Computed values

Compound, Case, Method, Remark, "ΔE_seg for the most stable segregation site, bulk Cu substitutional reference (negative = attractive) [eV]"
Zr at the fcc Cu Σ13 (320)[001] symmetric tilt boundary, solute coverage of one atom per 0.69 nm², PBEsol, the same calculation in r2SCAN missed its lab check, -1.28